When Mn on B's site in BN (F-43m) (charge +2, spin 1, about Td symmetry, nucleus: B with 4 N at 1.56 to 1.57 Å, 3.63 Å from the atom with the most spin, mean of 6 alike) is calculated with HSE06, the quadrupole coupling eQVzz/h of ¹¹B is -0.25 MHz, the field-gradient asymmetry η is 0.76 and the net spin on the atom (in its Voronoi cell) is 0.000 electrons. When gallium-site boron paired with gallium-site lithium (B_Ga–Li_Ga) in wurtzite gallium nitride (charge -1, spin 1/2, about C1 symmetry, nucleus: B with 4 N at 1.61 to 1.66 Å, part of the defect, 1.61 Å from the atom with the most spin) is calculated with HSE06, the quadrupole coupling eQVzz/h of ¹¹B is 0.23 MHz, the field-gradient asymmetry η is 0.84, the net spin on the atom (in its Voronoi cell) is -0.012 electrons, the net s spin on the atom (in its PAW sphere) is -0.005 electrons and the net p spin on the atom (in its PAW sphere) is -0.015 electrons. When B on Si's site next to Mg on Si's site in 4H-SiC (P63mc) (4H polytype, charge 0, spin 3/2, on the quasi-cubic site of Si and the quasi-cubic site of Si, about C1 symmetry, nucleus: B with 4 C at 1.67 to 1.77 Å, part of the defect, 1.67 Å from the atom with the most spin) is calculated with PBEsol on HSE06 geometries (remark: the ground state is unsure; the sign means little, as η is near 1), the quadrupole coupling eQVzz/h of ¹¹B is 0.42 MHz. When germanium-site boron paired with interstitial fluorine (B_Ge–F_i) in zinc-blende Si0.5Ge0.5 (an ordered alloy, charge -1, spin 1/2, about Cs symmetry, nucleus: B with 4 Si at 2.02 to 2.09 Å, part of the defect, 4.92 Å from the atom with the most spin) is calculated with HSE06 (remark: this charge is never the stable one; probably depends on the cell's size), the quadrupole coupling eQVzz/h of ¹¹B is -0.40 MHz, the field-gradient asymmetry η is 0.18 and the net spin on the atom (in its Voronoi cell) is 0.001 electrons.